At the Boltzmann equation in r²SCAN+rVV10 level, Mg4CdSe5 (R3m) shows a wave-like tunneling fraction of the lattice thermal conductivity at 300 K from the Boltzmann transport equation with r2SCAN of 1.10 %, an anisotropy factor κ$_{lat}$(max)/κ$_{lat}$(min) at T = 300 K from the BTE with the r2SCAN meta-GGA of 2.31, a minimum principal component of κ$_{ph}$(300 K) from the BTE at the r²SCAN level of 4.42 W/(m·K), an average phonon linewidth-to-frequency ratio at 300 K from the Boltzmann transport equation with r2SCAN of 1.00 % and an average κ$_{lat}$ (r2SCAN+vdW, 300 K) of 8.28 W/(m·K).
According to r2SCAN, TcRu$_{2}$ (Cmcm) has a v$_{F}$ (rms) of 5.85 10⁵ m/s, an a-axis plasma frequency of 6.73 eV, an ω$_{p}$,b of 6.96 eV and a ħω_p,c of 7.79 eV.
According to an optimally tuned hybrid with spin-orbit coupling, CaCu$_{2}$S$_{2}$ (P$\bar{3}$m1) has a calculated band gap E$_{g}$ of 2.7 eV.
At the linear response in r²SCAN level, Ti4Ga5 (I4/mmm) shows an electron-phonon mass enhancement parameter λ of 0.52.
At the r2SCAN level, Pd$_{6}$Ag$_{3}$Sn (C2/m) (temperature: 300) (remark: without scattering by electrons; metallic, and in good metals electrons carry most of the heat; the lattice part leaves out scattering by electrons, so may be too high) shows a r2SCAN Boltzmann-transport lattice thermal conductivity κ$_{l}$ along the best-conducting direction at 300 K of 4.41 W/(m·K), a lattice contribution to the thermal conductivity at 300 K (directional average, single isotope per element, r2SCAN + BTE) of 3.88 W/(m·K), a phononic thermal conductivity κ$_{ph}$ parallel to the crystallographic a axis at 300 K from the BTE at the r2SCAN level of 4.38 W/(m·K), a κ$_{ph}$(300 K) parallel to b from the Peierls–Boltzmann equation at the r²SCAN level of 3.55 W/(m·K) and a c-axis κ$_{lat}$ at 300 K from first-principles Boltzmann transport (r²SCAN) of 3.63 W/(m·K).
At the r²SCAN+rVV10 level, ThSbTe (P4/nmm) shows a K$_{0}$ of 76 GPa.
According to r2SCAN, Li$_{5}$Cu$_{2}$Ni$_{3}$O$_{10}$ (P$\bar{1}$) has a K$_{0}$ of 137 GPa.
According to r2SCAN, Ca$_{3}$CuON$_{2}$ (P4/mmm) has a width of the transparency window above the lowest plasmon of 1.49 eV, a spectral bandwidth of optical hyperbolicity of 0.42 eV, a chroma of 16, a CIE L* of 44, an a* value of -5 and a colour coordinate b* of -15.
At the r2SCAN level, the (100) surface of Mg$_{4}$Te$_{3}$Se (P$\bar{4}$m2) shows a γ$_{surf}$ of 0.4 J/m2.
According to r²SCAN+rVV10, In$_{4}$Sb$_{3}$Se (I$\bar{4}$2m) has an enthalpy of formation of -0.2 eV/atom.
At the r²SCAN+U level, NaRu$_{2}$V$_{3}$O$_{12}$ (P$\bar{1}$) shows an enthalpy of formation of -1.9 eV/atom.
According to r2SCAN, YPtGa$_{3}$ (I4mm) has a net magnetization of 0.0 μB per atom.
According to r²SCAN+U, zinc gallate (Imma) has a relative weight of four-phonon processes in the scattering of heat-conducting phonons at 300 K (r2SCAN+U Boltzmann transport) of 6.4 %.
At the r2SCAN level, BaCu$_{4}$O$_{4}$ (P4/nbm) shows a spectral bandwidth of optical hyperbolicity of 0.00 eV, a chroma of 9, a CIE L* of 46, an a* value of 9, a colour coordinate b* of 0.0 and a lowest of the three principal plasma energies of 0.68 eV.
According to Boltzmann equation in r²SCAN, MgCd$_{2}$ZnTe$_{4}$ (I$\bar{4}$) has a wave-like tunneling fraction of the lattice thermal conductivity at 300 K from the Boltzmann transport equation with r2SCAN of 1.38 %, an anisotropy factor κ$_{lat}$(max)/κ$_{lat}$(min) at T = 300 K from the BTE with the r2SCAN meta-GGA of 1.06, a minimum principal component of κ$_{ph}$(300 K) from the BTE at the r²SCAN level of 4.83 W/(m·K), an average phonon linewidth-to-frequency ratio at 300 K from the Boltzmann transport equation with r2SCAN of 1.33 % and a r2SCAN direction-averaged lattice thermal conductivity κ$_{L}$ at 300 K of 5 W/(m·K).
According to the Bethe-Salpeter equation (on r²SCAN's bands), spinel ZnIn2O4 (Fd-3m) has a S$_{1}$ exciton binding energy (BSE) of 0.173 eV, a singlet–triplet exchange splitting of the lowest exciton of 10.2 meV and an E(first non-dark singlet) − E(S$_{1}$) of 152 meV.
According to r2SCAN, ZrNbN (P4/nmm) has a mean atomic volume of 14 Å³/atom.
At the G₀W₀@r²SCAN level, CaSbO$_{2}$Cl (Cmcm) (remark: or more) shows a m$_{h}$* (G0W0, heaviest direction) of 50 mₑ.
At the r²SCANh level, MgBeSn$_{2}$P$_{4}$ (I$\bar{4}$) shows an enthalpy of formation of -0.3 eV/atom.
According to r²SCAN+rVV10, the (110) surface of Ag$_{2}$HgSI$_{2}$ (Cmc2$_{1}$) has a γ$_{surf}$ of 0.2 J/m2.
At the r2SCAN level, Zr$_{3}$Co$_{3}$Sb$_{3}$H$_{2}$ (P$\bar{6}$2m) shows an enthalpy of formation of -0.5 eV/atom.
According to HSE06, RaYInO$_{4}$ (Pca2$_{1}$) has a mean atomic volume of 16 Å³/atom.
According to r2SCAN, Co$_{3}$Te$_{8}$ (R$\bar{3}$) has a mass per unit volume of 7.69 g/cm³, an E$_{compound}$ − E$_{competing}$ phases of 39 meV per atom, an E$_{coh}$ per atom of 3.04 eV/atom and a density of states at the Fermi level of 0.18 per eV per atom.
At the r²SCAN+rVV10 level, Pd$_{6}$Se (Pnma) shows a spectral bandwidth of optical hyperbolicity of 0.00 eV, a chroma of 1, a CIE L* of 80, an a* value of 0.00, a colour coordinate b* of 1 and a lowest of the three principal plasma energies of 1.92 eV.